Calculated properties

In$_3$Hg$_3$Sc$_2$ (Pmmm) by r2SCAN meta-GGA -> bulk modulus 72 GPa
aluminate sodalite Al$_6$Ca$_4$O$_{12}$Te by Boltzmann equation in r2SCAN -> mean width of the phonons, as a share of their frequency, at 300 K by the Boltzmann equation in r2SCAN 2.89 %
AcAs(100) slab (Fm$\bar{3}$m) by r2SCAN meta-GGA -> ionization potential 3.69 eV
Bi$_3$Y$_4$Te (R$\bar{3}$m) by rev-vdW-DF2 -> net magnetic moment 0.00 μB per atom